{"formula": "pristine rhodium (111) substrate", "case": "C atom (in C10H10Co2O4; bonded to C and 2 Co, and to 3 Rh of the surface) of reacted dicobalt hexacarbonyl tert-butylacetylene (split into C10H10Co2O4 (on Rh) and 2 × CO (on Rh)), adsorbed at a surface density of 1.01 × 10¹⁴ per cm²", "xc": "r2SCAN+rVV10", "remark": "other products may be lower", "bonded C–C distance [Å]": 1.38, "shortest C–Co bond [Å]": 2.09, "C-Co bond length (max) [Å]": 2.24, "shortest C(adsorbate)–Rh(surface) bond length [Å]": 1.96, "longest C–Rh bond length to the surface [Å]": 2.16, "perpendicular height above the outermost heavy atom of the adsorbate-free substrate [Å]": 1.4}